DFT results

GaN (gallium nitride), native N interstitial (N<sub>i</sub>), q = +3; r²SCAN (remark: such values missed their lab check, which had only other elements); Ga 2p binding energy shift relative to defect-free bulk in the initial-state approximation (single atom 2.3 Å from the defect centre) 1.85 eV; Ga 2p binding-energy shift from the defect-free crystal in the initial-state approximation (average of 2 atoms 2.5 Å from the defect center) 2.13 eV; Ga 2p binding-energy shift from the defect-free crystal in the initial-state approximation (average of 2 atoms 3.0 Å from the defect center) 1.02 eV; Ga 2p binding energy shift relative to defect-free bulk in the initial-state approximation (single atom 3.2 Å from the defect centre) 1.87 eV; Ga 2p binding energy shift relative to defect-free bulk in the initial-state approximation (single atom 3.3 Å from the defect centre) 1.05 eV
β-Ga<sub>2</sub>O<sub>3</sub> (space group C2/m), Rh substitutional on Ga (Rh<sub>Ga</sub>), defect charge 0, Ga site with CN = 6, host d(Ga–O) = 1.94–2.07 Å; r²SCAN (remark: such values missed their lab check, which had only other elements); mean Ga 2p BE shift vs. defect-free bulk in the initial-state approximation (2 atoms 3.1 Å from the defect centre, lower-valued of 2 groups at this distance) -0.06 eV; initial-state Ga 2p core-level binding energy shift relative to the pristine crystal, averaged over 2 atoms at 3.1 Å from the defect center (higher value of 2 inequivalent site types at that distance) 0.01 eV; Ga 2p binding energy shift relative to defect-free bulk in the initial-state approximation (single atom 3.3 Å from the defect centre) 0.01 eV; mean Ga 2p BE shift vs. defect-free bulk in the initial-state approximation (2 atoms 3.4 Å from the defect centre, lower-valued of 2 groups at this distance) -0.08 eV; initial-state Ga 2p core-level binding energy shift relative to the pristine crystal, averaged over 2 atoms at 3.4 Å from the defect center (higher value of 2 inequivalent site types at that distance) -0.01 eV